Simulation summary

With transition-state theory on optB88-vdW//r²SCAN+rVV10, we obtain for the reaction [C6H5N]H* + MoCl5 → [C6H5N]MoCl4* + HCl at a full inhibitor layer of aniline (bound by aniline → C6H6N* + H*; 1.4 per nm²) on dried non-crystalline SiO2 featuring exposed, strained Si sites and free OH groups at an areal density of 1.4 nm⁻² (1.45 nm² supercell, gas pressure 10 Pa) (remark: not checked against measurements; one patch of a glass that a learned potential made; the slab has a lower form; with estimated vibrations) an Arrhenius activation energy of the surface reaction starting from the adsorbed state at 400 °C of 1.67 eV, a log10[k(400 °C)/s⁻¹] for the adsorbed precursor state reacting of 1.1, a common logarithm of the rate coefficient for the reverse process (per second) at 400 °C of 4.9, a −k_B d ln k_des/d(1/T) of the gaseous product at 400 °C of 0.47 eV, a log10 k_des (k_des in s⁻¹) for the gaseous product at 400 °C of 11.6 and a log10 of the fraction of impinging molecules that react at 400 °C of -8.1.